{"compound": "pristine Cu(111)", "system": "surface Cu atom (bonded to 9 Cu, and to Si of the adsorbate; level with the adsorbate-free surface's top heavy atom; Cu-Cu 2.50 to 2.59 Å, Cu-adsorbate Si 2.76 Å) beside reacted SiH3Cl (split into ClH2Si (on Cu) and H (on Cu)), θ = 1.14 nm⁻²", "method": "RPBE ΔSCF on r2SCAN+rVV10 geometries", "remark": "its lab check passed, but had no case like this; other products may be lower", "Cu 2p3/2 binding energy (referenced to the Fermi level, calibrated to one measured line) [eV]": 932.61, "ΔBE(Cu 2p3/2) vs. the substrate peak [eV]": -0.20}